First-principles data

rhombohedral Ti2MgC (11-20) surface (space group R3m), d_slab = 7.7 Å by LDA => electron work function 3.38 eV
ScAu2Zn2Ga (space group P-3m1), (11-20) surface, 8.9 Å film by HISS => electron work function 4.31 eV
BaMg2Ge2 (space group I4/mmm), (100) surface, 6.9 Å film by r2SCAN+SOC => electron work function 3.54 eV
tetragonal CuEuOSe (100) surface (space group P4/nmm), d_slab = 5.9 Å by HSE06 => electron work function 4.15 eV
cubic InZnRhZr (110) surface (space group F-43m), d_slab = 6.9 Å by HSE06 => electron work function 4.11 eV
monoclinic Al6MoNb (010) surface (space group C2/m), d_slab = 9.7 Å by LDA => electron work function 4.35 eV
RhCu4Zn5 (space group P4/mmm), (110) surface, 6.3 Å film by PBEsol (remark: doubtful: the cells may differ in a second way, such as a distortion that only some of them made, so their differences needn't come from the stated change) => electron work function 4.80 eV
Sn2S3Te, point defect Bi_Sn (next to 4 S and 2 Te) in a sheet, 1 of 12 replaced by r2SCAN+D3(BJ) => electron work function 6.05 eV
SrAg2GeSi (space group I4mm), (100) surface, 4.4 Å film by r2SCAN+rVV10 => electron work function 3.46 eV
cubic GaTi3 (111) surface (space group Pm-3m), d_slab = 9.2 Å by LDA => electron work function 4.49 eV
trigonal NiSiP2 (11-20) surface (space group P3m1), d_slab = 8.6 Å by LDA => electron work function 5.21 eV
cubic Sr8N4O (001) surface (space group F-43m), d_slab = 10.8 Å by LDA => electron work function 2.75 eV
Ba2PtCuZn6 (space group R-3m), (10-10) surface, 7.6 Å film by PBEsol => electron work function 3.08 eV
Y2Pt3Cu (space group P63/mmc), (10-10) surface, 4.7 Å film by BEEF-vdW => electron work function 3.76 eV
NaGeSb (space group P63mc), (10-10) surface, 10.4 Å film by r2SCAN => electron work function 3.78 eV
orthorhombic Ga3PtSc2YGe2 (010) surface (space group Amm2), d_slab = 17.8 Å by optB88-vdW => electron work function 3.56 eV
Ca2LaIr (space group Pnma), (010) surface, 9.6 Å film by HSE12s => electron work function 2.61 eV
trigonal SnPd2Se3 (0001) surface (space group P-3m1), d_slab = 5.0 Å by r2SCAN+SOC => electron work function 4.37 eV
Zn5Ir4, (110)-oriented film, ~11 Å thick ({100} of the parent cubic lattice), outermost Zn replaced by Li by r2SCAN => electron work function 4.48 eV
orthorhombic SnAu (001) surface (space group Pnma), d_slab = 5.6 Å by HSE06 (remark: doubtful) => electron work function 4.32 eV
hexagonal Ga5RhZr3 (10-10) surface (space group P-62m), d_slab = 5.7 Å by r2SCAN => electron work function 3.82 eV
rhombohedral PdPtLa2 (11-20) surface (space group R-3m), d_slab = 6.3 Å by r2SCAN+SOC => electron work function 3.00 eV
tetragonal Al5CoRu4 (101) surface (space group P4/mmm), d_slab = 11.6 Å by LDA => electron work function 4.20 eV
orthorhombic AgPt (010) surface (space group Pmmn), d_slab = 4.7 Å by HSE06 => electron work function 5.28 eV